Calculated properties

With TASK on r²SCAN+rVV10 geometries, we obtain for a short-circuited Ru(0001)/wurtzite Al0.67Sc0.33N(0001)/Ru(0001) capacitor (8 cation planes thick, ordered alloy with zigzag chains of the rarer cation, hcp Ru strained to fit the film, abrupt single-domain model, with 1/3 N added for each outermost cation at its top interface, at the top electrode) (remark: the same calculation in r2SCAN+rVV10 missed its lab check; includes any change in the interface's bonding) an electron barrier change ΔΦ_n upon polarization switching (away from the electrode minus toward it) of 0.17 eV.

With RPBE on r²SCAN+rVV10 geometries, we obtain for a shorted FeCAP made of (001)-oriented Pca21 Hf0.5Zr0.5O2 and W(110) electrodes (8 cation planes thick, ordered alloy, bcc W strained to fit the film, abrupt single-domain model, polarization counted from cubic fluorite, with 1/2 H added for each outermost cation at its top interface, at the top electrode) (remark: the same calculation in r2SCAN+rVV10 missed its lab check; includes any change in the interface's bonding) an electron barrier change ΔΦ_n upon polarization switching (away from the electrode minus toward it) of -0.10 eV.

Calculations on a shorted FeCAP made of (001)-oriented Pca21 ZrO2 and Cu(111) electrodes (8 cation layers thick, fcc Cu strained to match the film, abrupt interfaces, single domain, polarization referenced to cubic fluorite) with LDA on r²SCAN+rVV10 geometries (remark: the same calculation in r2SCAN+rVV10 missed its lab check; includes any change in the interface's bonding) yield an electron barrier change ΔΦ_n upon polarization switching (away from the electrode minus toward it) of -0.66 eV.

Calculations on a shorted capacitor of wurtzite Zn0.67Mg0.33O (0001) between Rh(111) electrodes (8 cation planes thick, ordered alloy with zigzag chains of the rarer cation, fcc Rh strained to fit the film, abrupt single-domain model) with PBEsol on r²SCAN+rVV10 geometries (remark: the same calculation in r2SCAN+rVV10 missed its lab check; a band edge is near the Fermi level in r2SCAN+rVV10, so carriers may spill into the film; includes any change in the interface's bonding) yield an electron barrier change ΔΦ_n upon polarization switching (away from the electrode minus toward it) of -0.57 eV.